crystal; system; method; remark; hydrogen binding energy (> 0 if bound) relative to the interstitial 5.1 Å within GaN, EF at mid-gap of GaN [eV]; ΔEb (positive if bound) with respect to H_i 5.1 Å deep in the GaN, EF = E_CBM(GaN) [eV]
a Ga dangling bond (backed by three N) with added H near the interface of HfO2 on GaN(0001); 0.7 Å into the GaN from interface 1, the Ga face, (0001), of GaN against HfO2; HSE06; "one site in one model; a lower structure may be missing; not checked against measurements"; 0.27; 2.81